beta-Ga2O3 (C2/m), point defect Ca_Ga, energetically preferred configuration in each charge state | DD-r2SCAN (remark: the supercell may bias an open shell's anisotropy; not checked against measurements) | biaxial strain coefficient of the formation energy, (001) plane, tensile strain positive, charge state q = 0 -247 meV/% | dE_f/dε (uniaxial stress ∥ [100], tensile ε > 0, q = 0) -55 meV/%
a shorted capacitor of tetragonal (P4mm) BaTiO3 (001) between O-ended RuO2(110) electrodes, 11 cation planes thick, ending in BaO, rutile RuO2 strained to fit the film, single domain | r2SCAN+rVV10 (remark: the same calculation in HSE06 missed its lab check; an interface reacted; sensitive to spin) | E_C − E_F at the interface that the polarisation points away from 0.83 eV | φ_Bn at the interface where P points from the film into the electrode 0.79 eV | p-type SBH (polarization away from the interface) 1.38 eV | φ_Bp at the interface where P points from the film into the electrode 1.41 eV
gaseous CdH | PBE0-D3(BJ) | d(Cd-H), centre to ligand 1.769 angstrom | intrinsic atomic orbital partial charge on the central cadmium 0.52 e | QTAIM charge on the central Cd 0.29 e
cubic RhAl (Pm-3m), antisite mixing between the sublattices, S_LRO = 0.91, versus 1 for the ordered crystal and 0 for random site occupancy, static ions, orientational average | PBEsol + Kubo-Greenwood (remark: not checked against measurements) | residual electrical resistivity 159 micro-ohm cm
gaseous W(O)Et2, name: diethyloxotungsten | ωB97M-V//ωB97X-D3(BJ) (remark: not checked against measurements; a ground state's spin is unsure) | adiabatic ionization potential with rearrangement of the cation 6.46 eV
Ti(CH2)* dissociation to Ti* + CH2* over N/Ti-terminated TiN(100) | harmonic transition-state theory on RPBE//rev-vdW-DF2 | log10 k_fwd (s⁻¹) at 200 °C -10.8 | log10 k_fwd (s⁻¹) at 300 °C -6.9 | log10 k_fwd (s⁻¹) at 400 °C -4.2 | 300 °C reverse rate constant per site at unit coverages, log10(k/s⁻¹) 10.8
CuAu-ordered GaAlAs2 (P-4m2), Pt on Ga's site, an ordered alloy | hybrid DFT (HSE06) (remark: spin-orbit coupling matters here, and is left out; less sure for a partly filled d or f shell) | trap level E_t − E_v (+/0) 0.33 eV | donor ionization energy (+/0) 1.51 eV | acceptor ionization energy (0/-) 0.82 eV | trap depth E_c − E_t (0/-) 1.03 eV | trap level E_t − E_v (-/2-) 1.50 eV | trap depth E_c − E_t (-/2-) 0.34 eV
a-SiO2 with a low mass density, one CO molecule, TS geometry at one supercell's bottleneck, ringed by 9 Si and 9 O atoms and centred 2.88 Å from the nearest atom of the empty host, with a closest C–O contact of 2.85 Å | r2SCAN+rVV10 (remark: the glass is a bond-switching model) | highest harmonic frequency of the guest (host atoms fixed) 2160 cm^-1 | harmonic wavenumber ν̃ of the 2nd highest guest mode in a rigid glass matrix 190 cm^-1 | harmonic wavenumber ν̃ of the 3rd highest guest mode in a rigid glass matrix 120 cm^-1 | 4th highest harmonic frequency from the guest-only partial Hessian 110 cm^-1 | 5th highest harmonic frequency from the guest-only partial Hessian 100 cm^-1
bare AlN(10-10), gain peak (mostly the antisymmetric C-H stretch of CH3 bonded to N; the higher in wavenumber of 2 such) in the infrared difference spectrum (after less before, reacting groups only, field normal to the surface, 20 cm-1 line width) of the step SiMe3(NMe2) → SiMe3* + NMe2*, in-plane cell area of 0.9 nm² | r2SCAN+rVV10 (remark: not checked against measurements; the product may have lower forms) | height-matched single-line IR intensity gained per simulation cell 26 km/mol
clean Cu(111), MoO2Cl2 adsorbed on a full inhibitor layer of ethanol (bound by EtOH → C2H5O* + ½ H2; 4.7 per nm²), less one molecule per cell,, A = 1.48 nm² per cell | rev-vdW-DF2//r2SCAN+rVV10 (remark: not checked against measurements; a better pose may have been missed; the inhibitors move aside, over an unknown barrier) | molecular E_ads, negative for exothermic adsorption -1.25 eV
GaN, point defect Ag_Ga, energetically preferred configuration in each charge state | DD-r2SCAN (remark: not checked against measurements) | trap level E_t − E_v (-/2-) 2.16 eV | ∂(ε(-1/-2) − E_VBM)/∂P 10 meV/GPa | pressure coefficient of the energy separation from the (-1/-2) level up to the CBM 27 meV/GPa
cubic NiAl (Pm-3m), under uniaxial tension along [100], all other stress components relaxed | DFT (r2SCAN) | interatomic distance for the most elongated Ni–Ni neighbor pair under 0% tensile strain 2.860 angstrom | interatomic distance for the most elongated Ni–Ni neighbor pair under 1% tensile strain 2.889 angstrom | interatomic distance for the most elongated Ni–Ni neighbor pair under 2.5% tensile strain 2.932 angstrom | interatomic distance for the most elongated Ni–Ni neighbor pair under 5% tensile strain 3.003 angstrom | interatomic distance for the most elongated Ni–Ni neighbor pair under 7.5% tensile strain 3.075 angstrom | interatomic distance for the most elongated Ni–Ni neighbor pair under 10% tensile strain 3.146 angstrom
clean W(110), reaction HfCp2Me2 → Hf(C5H5)2Me* + Me* (HfCp2Me2 = bis(cyclopentadienyl)dimethylhafnium) at a full inhibitor layer of acetic acid (bound by AcOH → C2H3O2* + ½ H2; 7.4 per nm²), 10 Pa gas pressure, 1.48 nm² cell | transition-state theory on r2SCAN+rVV10 (remark: not checked against measurements; from a constrained structure, not a true saddle; the final products' energy is unknown; with estimated vibrations) | base-10 logarithm of the per-site net rate in s⁻¹ at 150 °C, assuming no competing reactions -84.6 | base-10 logarithm of the per-site net rate in s⁻¹ at 250 °C, assuming no competing reactions -69.2 | base-10 logarithm of the per-site net rate in s⁻¹ at 350 °C, assuming no competing reactions -58.7
gas-phase reaction SiF4(py) → SiF4 + pyridine, py: pyridine | a collision-limit estimate on CCSD(T)//PBE0-D3(BJ) (remark: not checked against measurements; at the collision or kT/h limit) | upper limit of log10 k∞ (k∞ in s⁻¹) at 200 °C 13.0
pristine p(2×2)-reconstructed Si(100) with buckled dimers, C atom (bonded to O and Mo, and to Si of the surface) of intact adsorbed Mo(CO)6, adsorbed at a surface density of 0.85 × 10¹⁴ per cm² | HSE06 ΔSCF on r2SCAN+rVV10 geometries (remark: its lab check passed, but had no case like this; at best metastable, as a reacted form is lower; less sure, as electrons probably drifted into a level that the hole pulls down) | C 1s XPS binding energy referred to the vacuum level of the surface before adsorption and calibrated to a single measured peak 290.71 eV
gaseous Hf(NH2)3(NMe2), name: triamido(dimethylamido)hafnium | ωB97X-D3(BJ) | shortest Hf–N bond length (central atom to ligand) 2.033 angstrom | maximum centre-to-ligand Hf–N distance 2.052 angstrom | smallest N–Hf–N bond angle 107 ° | widest angle at hafnium between two Hf–N bonds 112 °